First-principles data

Within r2SCAN+rVV10, Fm-3m NbN(100) on Fm-3m LiF(100) is found to have a minimum distance across the interface d<sub>min</sub> of 2.29 angstrom and an interface dipole barrier of 0.666 eV.

Within r2SCAN+rVV10 with HSE06 band edges, NaH(100) (Fm-3m) contacted by NiSi<sub>2</sub>(111) (Fm-3m) (remark: this method failed a lab check: a barrier's change between two metals on one substrate) is found to have an n-type barrier height of 1.34 eV and a p-type barrier height of 3.55 eV.